Crystal; Space group; Method; Result
V4C; Pm-3m; r2SCAN meta-GGA; D(E) averaged from about 0.2 eV below to about 0.2 eV above EF 1.180 states/eV per atom
CdIn4As4Te; R3m; MACE-MPA-0 (machine-learned potential); "Hill-averaged shear modulus GH 17.88 GPa; isotropic Young's modulus in the Voigt–Reuss–Hill (VRH) scheme 47.74 GPa; elastic stiffness coefficient c11 77.45 GPa; elastic stiffness coefficient c12 34.66 GPa; elastic stiffness coefficient c13 30.50 GPa; elastic stiffness coefficient c33 88.86 GPa"